Simulation summary

DFT-PBEsol gives a (101)-oriented Y5PdIn4 surface (space group P4/mmm) (thickness t = 13.8 Å) a WF of 3.7 eV. r2SCAN+D3(BJ)-ATM gives a (001)-oriented MgY2 surface (space group Cmcm) (thickness t = 10.8 Å) a WF of 3.5 eV. DFT-PBEsol gives a (11-20)-oriented Ti4C3O surface (space group R-3m) (thickness t = 7.6 Å) a surface energy γ of 3.3 J/m^2. HISS predicts that MnCo (space group P-3m1) has a near-Fermi-level density of states (DOS, window half-width ≈ 0.2 eV) of 0.508 states/eV per atom and an avg. Fermi velocity v_F of 5.604 10⁵ m/s. HLE16 predicts that a (110)-oriented Cu2Ge3O8 surface (space group C2/m) (thickness t = 9.7 Å) (remark: not the ground state) has an E_vac − E_VBM of 8.3 eV. DFT-r2SCAN gives CsCuSe (space group Cmcm) an effective mass of electrons of 0.38 mₑ. DFT-r2SCAN gives Ti substituting for Sc in ScPt2Zn3 (space group P6/mmm) (1 in 6) a substitution energy E_sub of 1.2 eV. DFT-HSE06 gives a phosphorus dopant on a nitrogen site (site 1 of 3) in W2Mo3N5 (space group P-6m2) (x_P = 6.67%) a near-Fermi-level density of states (DOS, window half-width ≈ 0.4 eV) of 0.338 states/eV per atom. rMS-RPBEl gives a silicon dopant on an aluminum site in Fe5Al3 (space group Im-3m) (on 1 of 12 sublattice sites) a near-Fermi-level density of states (DOS, window half-width ≈ 0.4 eV) of 0.914 states/eV per atom, a spin polarisation near the Fermi level of -13.34 %, a net spin magnetic moment per cell of 10.68 μB and a largest local magnetic moment (spin contribution) of 2.237 μB. DFT-HSE06 predicts that a (0001)-oriented Ir2Pt surface (space group P-3m1) (thickness t = 13.4 Å) has a near-Fermi-level density of states (DOS, window half-width ≈ 0.2 eV) of 1.074 states/eV per atom. DFT-PBEsol gives a neutral phosphorus-on-zinc antisite defect in Eu3Cu2Zn2P4 (space group P-3m1) (simulation box of 33 atoms) an average outward movement of the atoms coordinating the defect site of 0.073 Å and a maximum atomic displacement in the host lattice of 0.089 Å. DFT (LDA) gives the (11-20) surface of HgZn2S2Se (space group R3m) (5.9 Å film) an E_vac − E_VBM of 6.1 eV. HISS gives a nitrogen dopant on a carbon site in Sc4C2SSe (space group P-6m2) (on 1 of 8 sublattice sites) a near-Fermi-level density of states (DOS, window half-width ≈ 0.4 eV) of 0.120 states/eV per atom. DFT-PBEsol predicts that CaZnGa3 (space group I4mm) has a near-Fermi-level density of states (DOS, window half-width ≈ 0.2 eV) of 0.217 states/eV per atom, a Hill shear modulus of 34.03 GPa, a VRH Young's modulus of 86.57 GPa, a single-crystal elastic constant C11 of 93.17 GPa, a single-crystal elastic constant C12 of 46.49 GPa and a single-crystal elastic constant C13 of 39.77 GPa. DFT-PBEsol predicts that CsBiSSe (space group R3m) (remark: doubtful) has a hole effective mass m_h* harmonically averaged over directions of 0.649 mₑ. DD-r2SCANH gives a niobium dopant on a germanium site in argutite (GeO2) (on 1 of 16 sublattice sites) a calculated energy gap between occupied and unoccupied states of 2.450 eV, a net spin magnetic moment per cell of 1 μB and a largest local magnetic moment (spin contribution) of 0.567 μB. BEEF-vdW gives CaHf2Ir2 (space group Fmmm) a near-Fermi-level density of states (DOS, window half-width ≈ 0.4 eV) of 0.615 states/eV per atom. DFT-HSE06 gives a sulfur dopant on an oxygen site in Rb2PdO2 (space group Immm) (on 1 of 14 sublattice sites) a length of lattice vector a of 3.209 Å, a unit-cell edge length b of 6.345 Å, a unit-cell edge length c of 9.173 Å, an average bond length at the dopant site (2 nearest neighbors) of 2.275 Å and a volume change per atom of 3.778 %. MACE-MPA-0 (machine-learned potential) predicts that an iodine dopant on a sulfur site (site 4 of 7) in CdZn6S7 (space group R3m) (on 1 of 21 sublattice sites) has a substitution energy E_sub of 1.1 eV. PBEsol+DMFT predicts that LaMnGe (space group P4/nmm) has a largest lasting magnetic moment of any d shell in the paramagnetic regime of 2.501 μB and a largest instantaneous d-shell magnetic moment of 2.981 μB. DFT-r2SCAN predicts that Ru2Ni3Al5 (space group Cmmm) has a length of lattice vector a of 4.064 Å, a unit-cell edge length b of 20.38 Å, a unit-cell edge length c of 2.997 Å, a density of 6.865 g/cm^3, a ⟨d_NN⟩ of 2.489 Å and an Al–neighbour distance averaged over the 14 closest atoms of 2.695 Å. DFT-HSE06 predicts that a neutral Zn-on-Cr antisite in ZnCr2Te4 (space group Fd-3m) (28-atom cell) has a near-Fermi-level density of states (DOS, window half-width ≈ 0.4 eV) of 0.187 states/eV per atom, a spin polarisation near the Fermi level of 32.28 %, a net spin magnetic moment per cell of 20.22 μB and a largest local magnetic moment (spin contribution) of 3.394 μB. r2SCAN+D3(BJ)-ATM predicts that a (100)-oriented perovskite LaTiO3 surface (space group Pnma) (thickness t = 11.2 Å) has a near-Fermi-level density of states (DOS, window half-width ≈ 0.2 eV) of 0.420 states/eV per atom. DFT-HSE06 predicts that a neutral missing carbon atom in Ti2VCN2 (space group I4mm) (simulation box of 30 atoms) has a near-Fermi-level density of states (DOS, window half-width ≈ 0.4 eV) of 0.310 states/eV per atom.